r2SCAN+rVV10 gives GaAl2Te3 (space group C2/m) a C$_{44}$ of 11.4 GPa, a C$_{55}$ of 11.7 GPa, a C$_{66}$ of 16.2 GPa, a C$_{15}$ of 5.9 GPa, a C$_{25}$ of 5.4 GPa and a C$_{35}$ of 9.1 GPa.
r²SCAN predicts that Li$_2$AgCl$_3$ (space group Fdd2) has an electron DOS effective mass of 0.49 m_e, a N$_C$ (300 K) of 8.7e+18 cm^-3, an energy offset of the second conduction band from the first of 0.87 eV, a hole effective mass of 11 m_e, a hole density-of-states effective mass of 8.8 m_e and an effective valence band density of states (300 K) of 6.6e+20 cm^-3.
r²SCAN predicts that Ce$_4$Rh$_{12}$Si (space group Im$\bar{3}$m) has a N(E$_F$) of 0.94 per eV per atom.
r²SCAN gives Ca$_2$Ni$_3$AlSi$_4$ (space group P$\bar{4}$m2) a spectral position of the reflectivity minimum of 480 nm and a reflectance at the dip minimum of 35 %.
r2SCAN+rVV10 predicts that Li$_3$ErY$_2$Te$_6$ (space group C2/m) has a shortest Li–Te distance of 3.02 Å, a shortest Er–Te distance of 3.05 Å and a shortest Y–Te distance of 3.07 Å.
r²SCAN predicts that CdGaAsS (space group R3m) has an energy separation between the two highest valence bands of 0.00 eV.
r²SCAN gives NiPt3 (space group C2/m) a C$_{46}$ of 15.6 GPa.
r2SCAN+rVV10 gives UHIBr (space group R3m) a magnetic moment per atom of 0.0 μ_B/atom.